Computed values

Crystal & Functional & Remark & Result \\
\hline
single Co atom adsorbed on V(110) & RPBE & the same calculation in r2SCAN+rVV10 missed its lab check on metal adatoms; functionals disagree on its spin; the slab's magnetism may be an artefact & E$_{ads}$ (vs. isolated atom, negative = bound) -4.274 eV \\
gas-phase abstraction Si(CH3)3(N(CH3)2) + NH2 → Si(CH2)(CH3)2(N(CH3)2) + NH3 & ωB97X-D3(BJ) & - & C–H bond distance (reacting bond, first reactant) 1.10 Å; Mayer bond order (MBO) of the reactive C–H bond in the first reactant 0.92; Hirshfeld charge of the reaction-site C atom in the first reactant -0.24 e \\